With ωB97X-D3(BJ), we obtain for the transition state of the gas-phase reaction HfCpCl3 + Si(OH)(OSiH3)3 → HfCp(OH)Cl2 + SiCl(OSiH3)3 (singlet path; second reactant: a molecular model of a lone silanol; surface modeled: silica) (remark: another of the model's groups binds in the highest saddle, which may lie too low) a Hf-Cl distance (breaking bond) of 2.95 Å, a Hf-Cl Mayer bond order (breaking bond) of 0.31, a Si-O distance (breaking bond) of 1.82 Å, a Si-O Mayer bond order (breaking bond) of 0.83, a Hf-O distance (forming bond) of 2.13 Å and a Hf-O Mayer bond order (forming bond) of 0.54.